First-principles data

HgBiS2 [P3m1, no. 156] (on the lattice of InBiS2) was studied in r2SCAN, where its density of states within about 0.2 eV of the Fermi level equals 0.552 states/eV per atom and its mean Fermi velocity equals 2.778 10⁵ m/s.

Within revPBE, LaPdIn2 [Cmmm, no. 65] (on the lattice of LaNiIn2) is found to have a density of states within about 0.2 eV of the Fermi level of 0.674 states/eV per atom.

Within PBE, Ni6BSi2 [P-62m, no. 189] (+2.25% shear strain between [1-100] and [11-20]) is found to have a density of states within about 0.2 eV of the Fermi level of 0.440 states/eV per atom, an energy relative to the unstrained cell of 1.372 meV/atom and a shear stress of 1.878 GPa.

CoAuSi4 [R-3m, no. 166] (+1.6% biaxial strain in the (10-10) plane) was studied in PBE, where its density of states within about 0.2 eV of the Fermi level equals 0.378 states/eV per atom, its energy relative to the unstrained cell equals 4.433 meV/atom and its mean in-plane stress, positive in tension equals 2.897 GPa.

Within RPBE, β-NiS (+2% biaxial strain in the (0001) plane) is found to have a density of states within about 0.2 eV of the Fermi level of 0.498 states/eV per atom.

Within SCAN, AuSrH3 [Pm-3m, no. 221] is found to have a density of states within about 0.2 eV of the Fermi level of 0.128 states/eV per atom.

Within PBE, Ir [Im-3m, no. 229] is found to have a density of states within about 0.2 eV of the Fermi level of 1.719 states/eV per atom, a spin polarisation near the Fermi level of -17.20 %, a largest spin moment on one atom of 0.460 μB and an energy relative to the fcc structure of 617.2 meV/atom.

Within r2SCAN, C54 TiSi2 (at 12 GPa) is found to have a density of states within about 0.2 eV of the Fermi level of 0.322 states/eV per atom.